Computed values

We ran r2SCAN on Ga-site Zn in gallium antimonide (GaSb) (charge state -1) and found that its distance between Zn and its 4 nearest Sb neighbours is 2.62 Å and its Zn–Sb stretching force constant for the 4 nearest Sb neighbors is 4.4 eV/Å².